First-principles data

According to HSE06 on r2SCAN geometries, a Zn atom (bonded to 5 O; to 6 O without the defect; 2.32 Å from the defect) at an O vacancy holding one H (charge +1; as H on metal; the missing O was bonded to 2 In, 1 Ga and 1 Zn; nearest metals Ga at 2.0 Å, In at 2.3 Å, Zn at 2.3 Å, In at 2.4 Å and Zn at 3.3 Å) in a-InGaZnO$_{4}$ (remark: such values missed their lab check; a learned potential made the glass) has a ⁶⁷Zn C_Q of 15.9 MHz.